First-principles data

When the nearest metal to an H on metal at an O vacancy holding two H (charge 0) in amorphous mixed oxide of indium, gallium and zinc in the atomic proportions 1:4:1 is calculated with LAK on r2SCAN geometries (remark: such values missed their lab check; a learned potential made the glass; some sites include a lasting rearrangement of the glass), the mean absolute ⁷¹Ga quadrupolar coupling constant C_Q over 11 sites where that atom is Ga is 22.9 MHz, the absolute ⁷¹Ga C_Q (lowest of 11 sites where that metal is Ga) is 17.0 MHz, the ⁷¹Ga nuclear quadrupole coupling constant C_Q (largest absolute value, 11 sites with Ga in that position) is 28.7 MHz and the ⁷¹Ga NMR C_Q magnitude spread (1σ, 11 sites where that atom is Ga) is 4.3 MHz.